Within DFT (r2SCAN), BaPdAl3 (space group I4mm) is found to have a product of resistivity and electron mean free path along the least favourable axis of 20.3 ×10⁻¹⁶ Ω m².

Within DFT (r2SCAN), AlPt₆Ni₈ (space group P1̄, #2) is found to have a product of resistivity and electron mean free path along the least favourable axis of 12.4 ×10⁻¹⁶ Ω m² and a spin polarization of the current of 59 %.

Hf3CN2 (space group Immm) was studied in DFT (r2SCAN), where its product of resistivity and electron mean free path along the least favourable axis equals 12.0 ×10⁻¹⁶ Ω m².

Within DFT (r2SCAN), Mg₁₉Ca₅Si₁₂ (space group P6̄2m, #189) is found to have a product of resistivity and electron mean free path along the least favourable axis of 321 ×10⁻¹⁶ Ω m².

Within DFT (r2SCAN), Mn₃W₂Si (space group P6₃/mmc, #194) is found to have a product of resistivity and electron mean free path along the least favourable axis of 32.5 ×10⁻¹⁶ Ω m².

Mg2NbRh3 (space group P-3m1) was studied in DFT (r2SCAN), where its product of resistivity and electron mean free path along the least favourable axis equals 40.8 ×10⁻¹⁶ Ω m².

Within DFT (r2SCAN), strontium-intercalated graphite (SrC₆) is found to have a product of resistivity and electron mean free path along the least favourable axis of 36.9 ×10⁻¹⁶ Ω m².

W₆TaTi₂ (space group C2/m, #12) was studied in DFT (r2SCAN), where its product of resistivity and electron mean free path along the least favourable axis equals 11.4 ×10⁻¹⁶ Ω m².

Ti4CAs2P (space group P-3m1) was studied in DFT (r2SCAN), where its product of resistivity and electron mean free path along the least favourable axis equals 26.1 ×10⁻¹⁶ Ω m².

Within DFT (r2SCAN), Al₈NiZr₂ (space group P4/mmm, #123) is found to have a product of resistivity and electron mean free path along the least favourable axis of 21.0 ×10⁻¹⁶ Ω m².

Within DFT (r2SCAN), Ga₅MoHf₂ (space group I4/mmm, #139) is found to have a product of resistivity and electron mean free path along the least favourable axis of 17.6 ×10⁻¹⁶ Ω m².

Ti5B2Te (space group I4/mcm) was studied in DFT (r2SCAN), where its product of resistivity and electron mean free path along the least favourable axis equals 17.7 ×10⁻¹⁶ Ω m² and its spin polarization of the current equals 16 %.

Within r²SCAN+rVV10, PdYBaSe₃ (space group P2₁/m, #11) is found to have a product of resistivity and electron mean free path along the least favourable axis of 994 ×10⁻¹⁶ Ω m².

Sr2NiAuN (space group P4/mmm) was studied in DFT (r2SCAN), where its product of resistivity and electron mean free path along the least favourable axis equals 32.1 ×10⁻¹⁶ Ω m².

U₂CrS₆ (space group P2₁/c, #14) was studied in DFT (r2SCAN), where its product of resistivity and electron mean free path along the least favourable axis equals 273 ×10⁻¹⁶ Ω m² and its spin polarization of the current equals 95 %.

Ni₁₇Zr₂ (space group R3̄m, #166) was studied in DFT (r2SCAN), where its product of resistivity and electron mean free path along the least favourable axis equals 13.3 ×10⁻¹⁶ Ω m² and its spin polarization of the current equals 34 %.